Task: estimate the PBE result for a (11-20)-oriented cadmium tin phosphide surface [R3m, no. 160] (8.5 Å thin film).
Answer: surface energy 0.44 J/m²

Q: What does PBE give for a (11-20)-oriented InPdSn2 surface [P-3m1, no. 164] (6.7 Å thin film) (remark: doubtful: it includes the strain energy of another functional's geometry)?
A: The surface energy is 0.60 J/m².

Q: What does PET-OMat-S (machine-learned potential) give for a (001)-oriented Cu4Ni surface [C2/m, no. 12] (16.3 Å thin film)?
A: The surface energy is 1.68 J/m².

Task: estimate the EAM (force field) result for a (11-20)-oriented CoNiPd surface [P3m1, no. 156] (6.6 Å thin film).
Answer: surface energy 1.87 J/m²

Q: What does PBEsol give for a (010)-oriented ordered In0.5Ga0.5N surface [R-3m, no. 166] (6.4 Å thin film) (remark: doubtful: it includes the strain energy of another functional's geometry)?
A: The surface energy is 1.53 J/m².

Task: estimate the r²SCAN result for a (001)-oriented yttrium niobate surface [P2/c, no. 13] (5.3 Å thin film).
Answer: surface energy 0.99 J/m²

Q: What does PBEsol give for a (101)-oriented ordered Sc0.5Al0.5N surface [I4_1/amd, no. 141] (7.7 Å thin film)?
A: The surface energy is 1.85 J/m².

Q: What does MACE-MPA-0 (machine-learned potential) give for a (11-20)-oriented AsIn3NP surface [P3m1, no. 156] (6.1 Å thin film)?
A: The surface energy is 0.45 J/m².

Task: estimate the PET-OMat-S (machine-learned potential) result for a (110)-oriented MoSi6W2 surface [I4/mmm, no. 139] (4.5 Å thin film).
Answer: surface energy 2.05 J/m²

Q: What does MACE-MPA-0 (machine-learned potential) give for a (11-20)-oriented C2SiTi surface [R3m, no. 160] (6.4 Å thin film)?
A: The surface energy is 1.90 J/m².

Q: What does vdW-DF-C09 give for a (010)-oriented MnRhS4 surface [P2_1/c, no. 14] (5.5 Å thin film) (remark: doubtful: it includes the strain energy of another functional's geometry)?
A: The surface energy is 1.53 J/m².

Task: estimate the MACE-MPA-0 (machine-learned potential) result for the (001) surface of Ruddlesden-Popper Ba2ZrO4 [I4/mmm] (13.4 Å film).
Answer: surface energy 0.58 J/m²

Task: estimate the r²SCAN result for a (100)-oriented tantalum diarsenide surface [C2/m, no. 12] (4.1 Å thin film).
Answer: surface energy 1.13 J/m²

Task: estimate the PBEsol result for a (10-10)-oriented Al2Ru surface [P-3m1, no. 164] (19.8 Å thin film).
Answer: surface energy 1.79 J/m²

Task: estimate the PBEsol result for the (11-20) surface of millerite (nickel(II) sulfide) [R3m, no. 160] (4.7 Å thin film).
Answer: surface energy 0.89 J/m²

Q: What does PET-OMAD-S (machine-learned potential) give for a (0001)-oriented rhombohedral yttrium oxyfluoride surface [R-3m, no. 166] (12.5 Å thin film)?
A: The surface energy is 1.12 J/m².

Q: What does SevenNet-l3i5 (machine-learned potential) give for a (010)-oriented ordered Ga0.25Al0.75As surface [Cm, no. 8] (8.0 Å thin film)?
A: The surface energy is 0.60 J/m².

In the lab, W (Im-3m) shows a mean surface energy of 2.9 J/m² (crystal-vapour).
Task: estimate the r2SCAN+rVV10 result for a (111)-oriented tungsten surface [Im-3m, no. 229] (14.6 Å thin film) (remark: doubtful: it includes the strain energy of another functional's geometry).
Answer: surface energy 4.14 J/m²

Q: What does PET-MAD-S 1.6 (machine-learned potential) give for a (100)-oriented CGe2Si2Sn surface [Imm2, no. 44] (7.7 Å thin film)?
A: The surface energy is 1.25 J/m².

Experimentally, the (001) surface of NaCl (Fm-3m) has a surface energy of 0.3 J/m² ((001) face, extrapolated to 0 K, cleavage or contact angle).
Task: estimate the PET-MAD-S 1.6 (machine-learned potential) result for the (001) surface of rock-salt NaCl [Fm-3m] (8.4 Å film).
Answer: surface energy 0.20 J/m²

Q: What does PET-MAD-S 1.6 (machine-learned potential) give for a (110)-oriented Mo3Nb2 surface [I4/mmm, no. 139] (9.0 Å thin film)?
A: The surface energy is 2.66 J/m².

Q: What does rigid-ion Morse (force field) give for a (110)-oriented ordered Mg0.5Zn0.5O surface [P4/mmm, no. 123] (4.3 Å thin film)?
A: The surface energy is 1.04 J/m².

Q: What does PBEsol give for a (010)-oriented C3NbTaV surface [Imm2, no. 44] (8.7 Å thin film)?
A: The surface energy is 1.60 J/m².

Task: estimate the WC result for a (0001)-oriented CoIr2 surface [P-3m1, no. 164] (19.1 Å thin film) (remark: doubtful: it includes the strain energy of another functional's geometry).
Answer: surface energy 2.19 J/m²

Task: estimate the WC result for a (001)-oriented Au2Ti surface [I4/mmm, no. 139] (8.5 Å thin film) (remark: doubtful: it includes the strain energy of another functional's geometry).
Answer: surface energy 1.90 J/m²

Q: What does PBE give for a (10-11)-oriented boron subarsenide surface [R-3m, no. 166] (9.7 Å thin film) (remark: doubtful: it includes the strain energy of another functional's geometry)?
A: The surface energy is 2.56 J/m².

Q: What does MACE-MPA-0+D3(BJ) (machine-learned potential) give for a (110)-oriented zinc-blende indium antimonide surface (11.7 Å thin film)?
A: The surface energy is 0.60 J/m².

Q: What does r²SCAN give for the (11-20) surface of ThAl2 [P6/mmm] (6.6 Å film)?
A: The surface energy is 1.56 J/m².

Q: What does LDA give for a (100)-oriented Pb7S6Se surface [C2/m, no. 12] (8.6 Å thin film) (remark: doubtful: it includes the strain energy of another functional's geometry)?
A: The surface energy is 0.54 J/m².

Q: What does r²SCAN give for a (11-20)-oriented ordered Hg0.5Zn0.5S surface [R3m, no. 160] (5.9 Å thin film)?
A: The surface energy is 0.35 J/m².

Task: estimate the MACE-MPA-0 (machine-learned potential) result for a (010)-oriented iron diantimonide surface [Pnnm, no. 58] (16.3 Å thin film).
Answer: surface energy 0.88 J/m²

Q: What does PBE give for a (100)-oriented GeNbNi2 surface [Pmmn, no. 59] (6.0 Å thin film)?
A: The surface energy is 1.83 J/m².